{"compound": "amorphous Al2O3 between TaN(001) electrodes", "system": "Al atom (bonded to 3 O at 1.74 to 2.04 Å and 1 N at 1.89 Å; 2.0 Å into the amorphous Al2O3 from the electrode's outer plane) in a stack", "method": "LAK ΔSCF on r2SCAN geometries", "remark": "atoms' shifts narrowly missed their lab check; one small model of the interface; the stack has a lower, rebuilt form; the oxide's binding energies are probably too high", "Al 2p XPS peak position in binding energy (EF = 0, calibrated to one measured peak) [eV]": 75.37}